Simulation summary

1. gas-phase reaction MoCl5 + SiH(OSiH3)3 → MoHCl4 + SiCl(OSiH3)3, second reactant: a molecular model of a hydride; surface modeled: silica: PBE0-D3(BJ)//ωB97X-D3(BJ) (remark: not checked against measurements) H(products) − H(reactants) at 298 K -47.1 kJ/mol
2. a single Nb adatom on two layers of pseudomorphic Nb on W(110): r2SCAN+rVV10 (remark: functionals disagree on its spin; the added element's arrangement is assumed) shortest distance to an Nb atom at the most stable adsorption site 2.57 Å, adatom z coordinate at its ground-state site, with the clean surface's topmost atom at z = 0 1.91 Å, Bader charge at the preferred adsorption site -0.02 e, abs(μ_spin) on the adatom (Hirshfeld, lowest site) 1.36 μB
3. amorphous In-Ga-Zn-O (In:Ga:Zn = 5:1:6), O atom (bonded to 4 In; 2.71 Å from the defect) at an O vacancy holding one H (charge +1; as H on metal; the missing O was bonded to 3 In; nearest metals In at 2.1 Å, In at 2.3 Å, In at 2.6 Å, In at 2.9 Å and In at 3.3 Å): HSE06 on r2SCAN geometries (remark: such values missed their lab check; a learned potential made the glass) oxygen-17 quadrupolar coupling C_Q 2.63 MHz
4. underdense amorphous InGaZnO4 of density 5.24 g/cm³, O atom (bonded to 1 In, 1 Ga and 1 Zn; 2.77 Å from the defect) at an O vacancy holding two H (charge +2; as one H on metal and a hydroxyl; the missing O was bonded to 2 Ga and 2 Zn; nearest metals Ga at 1.8 Å, Ga at 1.9 Å, Zn at 2.6 Å, Zn at 3.4 Å and Zn at 3.6 Å): HSE06 on r2SCAN geometries (remark: such values missed their lab check; a learned potential made the glass; includes a lasting rearrangement of the glass) oxygen-17 quadrupolar coupling C_Q 5.61 MHz
5. beta-silicon nitride, O_{i}–O_{i}, energetically preferred configuration in each charge state: HSE (remark: the supercell may bias an open shell's anisotropy; not checked against measurements) Fermi level above E_V at which the stable charge state changes between -1 and -2, for a hydrostatic volume change of -1.5% 2.478 eV, Fermi level above E_V at which the stable charge state changes between -1 and -2, for a hydrostatic volume change of +1.5% 2.484 eV, Fermi level above E_V at which the stable charge state changes between -1 and -2, with -2% biaxial strain in the (001) plane 2.437 eV, Fermi level above E_V at which the stable charge state changes between -1 and -2, with +2% biaxial strain in the (001) plane 2.461 eV, CTL (-1/-2) from the valence band edge at -1% strain, [100] uniaxial loading, most favourable orientation 2.458 eV, CTL (-1/-2) from the valence band edge at +1% strain, [100] uniaxial loading, most favourable orientation 2.459 eV
6. CuAl2 (space group I4/mcm), randomly placed interstitial H atoms, 11.9 per 100 lattice sites: GGA-PBEsol typical nearest-neighbour H–H separation 3.52 Å, typical nearest-neighbor distance from H to Cu 3.18 Å, typical nearest-neighbor distance from H to Al 1.69 Å, typical nearest-neighbour Cu–Cu separation 2.48 Å, typical nearest-neighbor distance from Cu to Al 2.49 Å, typical nearest-neighbour Al–Al separation 2.74 Å
7. the reaction CHNH2* → CHNH* + H* on Hf/N-terminated HfN(100): harmonic transition-state theory on rev-vdW-DF2 (remark: this method missed its lab check on barriers; the program warned about an electronic state) log10 of the backward rate constant in site⁻¹ s⁻¹ at 300 °C and unit coverages -0.4
8. adsorbate-free Ir(111), Cl atom (bonded to Hf, and to Ir of the surface; one of 3 alike) of intact adsorbed HfCl4, adsorbed at an areal density of 0.98/nm²: r2SCAN on r2SCAN+rVV10 geometries ground-state QTAIM charge of Cl -0.52 e, Cl Bader charge (core-hole state, incl. hole charge) 0.00 e, screening electrons gained by the adsorbate with the core hole (Bader count, which overstates charge transfer) 0.59, difference between the highest and lowest initial-state Cl 2p3/2 shifts of like atoms 0.19 eV
9. gaseous CH3C(CH2)NH2, 10 Pa in 100 Pa of N2: unimolecular rate theory on r2SCAN-D4//PBE0-D3(BJ) (remark: the same calculation in ωB97M-V missed its lab check on main-group rates; faster routes may be missing) log10 of the upper limit to the total single-step unimolecular decomposition rate in s⁻¹ at 100 °C -32.6, log10 of the upper limit to the total single-step unimolecular decomposition rate in s⁻¹ at 200 °C -22.1, log10 of the upper limit to the total single-step unimolecular decomposition rate in s⁻¹ at 300 °C -15.3, log10 of the upper limit to the total single-step unimolecular decomposition rate in s⁻¹ at 400 °C -10.5, T(k_tot,upper = 0.01 s⁻¹) for one-step unimolecular decomposition 700 °C
10. an isolated pair of neutral Cs and Re atoms, lowest electronic state found, head-on collision, by centre-of-mass energy: scalar-relativistic Hartree-Fock (remark: not checked against measurements) internuclear separation at closest approach for E = 300 eV 1.027 Å, internuclear separation at closest approach for E = 1000 eV 0.765 Å, internuclear separation at closest approach for E = 3000 eV 0.562 Å
11. WOCl4 + H2O2 → WO(OOH)Cl3 + HCl (gas-phase protonolysis): CCSD(T)//ωB97X-D3(BJ) (remark: the same calculation in ωB97M-V missed its lab check on activation energies; its basis overbinds saddles with such heavy atoms, so the barrier is probably too low) H(TS) − H(separated reactants) at 298 K on the singlet (S = 0) surface 17.7 kJ/mol
12. the aqueous cleavage of the Si-O bond of SiF3-OSiH3 (a cluster model of SiO2) by H3PO4 with H3O⁺, 3 further explicit waters, etchant at 1 mol/L, its parts already together, associative path: ωB97M-V/SMD//B3LYP-D4 (remark: this method missed its lab check; no saddle was found, so a constrained structure stands in for it) E_elec(TS3, Si–O cleavage) − ΣE_elec(isolated reactants) 0.3 kJ/mol
13. F adsorbed on clean Mo(100), coverage 20.2 nm⁻², removal of one surface atom as MoF3(g), 0.79 nm² surface cell: rev-vdW-DF2//r2SCAN+rVV10 (remark: not checked against measurements; a rebuilt layer, which a real surface needn't reach; an upper bound; r2SCAN+rVV10's magnetism here may be an artefact) lowest removal energy found among the sites, with any ligands supplied by the surface 3.31 eV
14. first transition state in the aqueous cleavage of the Si-O bond of Si(CH3)(OH)2-OSiH3 (a cluster model of a low-k organosilicate) by water (helped by NH3), 3 further explicit waters, etchant at 1 mol/L, associative path; at this point: Si-O forms and H transfer: B3LYP-D4/C-PCM Si–O distance to the leaving group 1.758 Å, abs(ν_imag) 807 cm^-1, forming Si–O bond distance 1.891 Å, entering group–reaction centre–leaving group angle 174 deg
15. Si(100)-(2×1), with one OH and one H on each dimer, and every OH on the same side of the row, O atom (in CH2O2; bonded to C, and to Si of the surface) of reacted HCOOH (inserted into a surface Si-Si bond), coverage 0.85 per nm²: PBEsol ΔSCF on r2SCAN+rVV10 geometries (remark: other products may be lower) E_B(O 1s) (adsorbate-free surface E_vac = 0, calibrated to one experimental line) 536.31 eV
16. polar orthorhombic Hf0.5Zr0.5O2 whose cation sites are 6.25% La and 6.25% Sc, with 3.12% of the O sites vacant to compensate, stress-free, one Hf14Zr14La2Sc2O62 SQS, monodomain, 1 = long axis, 3 = polarization direction with fluorite as the nonpolar reference: GGA-PBEsol (remark: not checked against measurements; the polar phase is strongly distorted) elastic stiffness constant C11 305 GPa, elastic stiffness constant C22 378 GPa, elastic stiffness constant C33 377 GPa, elastic stiffness constant C23 132 GPa, elastic stiffness constant C13 111 GPa, elastic stiffness constant C12 128 GPa